DFT results

- the reaction CCHCCHCHCC* → CCHCHCCHC* + C* on Ru(0001): optB88-vdW//rev-vdW-DF2 (remark: not checked against measurements) reaction energy with each species adsorbed separately -0.67 eV
- clean W(110) surface, reaction CH3SO3* → CH3* + SO2* + O* at a full inhibitor layer of methanesulfonic acid (bound by MeSO3H → CH3SO3* + ½ H2; 6.1 per nm²), 1.48 nm² of surface per supercell: optB88-vdW//r2SCAN+rVV10 (remark: r2SCAN+rVV10 missed its lab check on layers' densities and losses; other bonds change too; the products may lie far above their lowest places) ΔE_r (products adsorbed on the surface) 0.97 eV
- dried non-crystalline SiO2 featuring exposed, strained Si sites and free OH groups at an areal density of 1.4 nm⁻², reaction MoOCl4 → MoOCl3* + Cl*, 1.45 nm² of surface per supercell: r2SCAN+rVV10 (remark: not checked against measurements; one patch of a glass that a learned potential made; the slab has a lower form) energy of the adsorbed products relative to the separated reactants -3.03 eV
- reaction CH2CH(C)O* + O* → CHCH(C)O* + OH* on the Mo(111) surface: optB88-vdW//rev-vdW-DF2 (remark: not checked against measurements) reaction energy with each species adsorbed separately 0.22 eV
- AlH3(ads) → AlH2(ads) + H(ads) on the Rh(111) surface: RPBE//rev-vdW-DF2 (remark: this method puts whole depositions too far uphill; a bond is so stretched that an adsorbate may be little more than its pieces) reaction energy with each species adsorbed separately -0.04 eV
- C2H5* → CH3* + CH2* on Al/Rh-terminated RhAl(110): r2SCAN+rVV10//rev-vdW-DF2 (remark: not checked against measurements) reaction energy with each species adsorbed separately 0.39 eV
- otherwise H-covered Si(001)-2×1, with one Sn atom as the first atom's partner in its dimer, reaction Cl* + H* → HCl(g) (recombinative desorption) at neighbouring atoms of two dimers in one row (Si-Cl and Si-H), 2.36 nm² cell: HSE06-D3(BJ)//r2SCAN+rVV10 (remark: not checked against measurements) ΔE_rxn (separated products) 3.15 eV
- otherwise clean silicon(001)-2×1, strained by +1.5% in-plane, reaction BH2* → BH* + H* (decomposition of an adsorbed fragment; the group's H moves to a surface Si atom that is three or more bonds from its site, and its B atom bonds to a surface Si atom that is two bonds from its site) at the two atoms of one dimer (Si-BH2 and Si-H), slab model with a 2.44 nm² lateral cell: rev-vdW-DF2//r2SCAN+rVV10 (remark: not checked against measurements; a bare dimer is flat rather than buckled in some state; on this stretched face a flat dimer may be lower; the surface rearranged as it relaxed) reaction energy to the product, at the best site found -0.71 eV
- amorphous HfO2 film surface with an areal OH density of 6.7/nm², reaction O-H* + SiMe3Cl → O-SiMe3* + HCl (SiMe3Cl = chlorotrimethylsilane), 1.19 nm² of surface per supercell: optB88-vdW//r2SCAN+rVV10 (remark: not checked against measurements; one patch of a glass that a learned potential made) ΔE_rxn (separated reactants → separated products) -0.25 eV
- amorphous Al2O3 film surface with an areal OH density of 7.2/nm², reaction [C5H7O2]* + Mo(cht)(CO)3 → [C5H7O2]Mo(cht)(CO)2* + CO (Mo(cht)(CO)3 = tricarbonyl(cycloheptatriene)molybdenum) at a full inhibitor layer of acetylacetone (enol) (bound by Hacac + OH* → C5H7O2* + H2O; 3.6 per nm²), less one molecule per cell,, 1.11 nm² of surface per supercell: rev-vdW-DF2//r2SCAN+rVV10 (remark: not checked against measurements; one patch of a glass that a learned potential made; the slab has a lower form) energy of the adsorbed products relative to the separated reactants 0.59 eV, ΔE_rxn (separated reactants → separated products) 0.85 eV
- H loss from SiHN(C(CH3)(NCH3))(CH3)* to give SiN(C(CH3)(NCH3))(CH3)* + H* on the Ru/Si-terminated (110) facet of RuSi (CsCl prototype): rev-vdW-DF2 (remark: not checked against measurements) reaction energy with each species adsorbed separately 0.33 eV
- reaction AlH(iPr-amd)* → Al(iPr-amd)* + H* on Al-terminated θ-CuAl2(001), iPr-amd: N,N'-diisopropylacetamidinate: RPBE//rev-vdW-DF2 (remark: this method puts whole depositions too far uphill) reaction energy with each species adsorbed separately 0.35 eV
- Pt(111) with its terrace covered by 0.9 F per nm², etch step *PtF5 + *F → PtF6(g) (the Pt is an adatom, and takes F from the terrace), periodic surface cell, 1.07 nm² in area: rev-vdW-DF2//r2SCAN+rVV10 (remark: not checked against measurements; its electronic state is in doubt; other bonds change too; the open-shell product is less sure) reaction energy including product desorption 3.20 eV, reaction energy of the product desorption step 3.09 eV, desorption energy of the gaseous product from its lowest adsorbed form found 3.08 eV
- CH3CCHCCH2* -> CH2CCHCCH2* + H* on PtSi(011) with Si termination, in the b < a < c setting: optB88-vdW//rev-vdW-DF2 (remark: not checked against measurements) reaction energy with each species adsorbed separately 0.58 eV
- the reaction Ta(NH3)F2* → Ta(NH3)F* + F* on N-terminated ε-TaN(10-11): rev-vdW-DF2 (remark: this method puts whole depositions too far uphill) reaction energy with each species adsorbed separately -0.18 eV
- hydrogen-covered Si(001)-(2×1) surface, apart from the reaction site, with one arsenic atom directly underneath that site, reaction Cl* + H* → HCl(g) (recombinative desorption) at neighbouring atoms of two dimers in one row (Si-Cl and Si-H), slab model with a 2.36 nm² lateral cell: rev-vdW-DF2//r2SCAN+rVV10 (remark: not checked against measurements) ΔE_rxn (separated products) 2.03 eV, pre-desorption reaction energy (to adsorbed products) 1.77 eV, E_des (product) 0.26 eV
- the reaction CH2CHC* → CHCHC* + H* on Si/Ti-terminated C54-TiSi2(131) (axes a < b < c): optB88-vdW//rev-vdW-DF2 (remark: not checked against measurements) reaction energy with each species adsorbed separately 0.28 eV
- SiH3Cl(ads) → SiH2Cl(ads) + H(ads) on the Cu(111) surface: optB88-vdW//rev-vdW-DF2 (remark: not checked against measurements) reaction energy with each species adsorbed separately -0.44 eV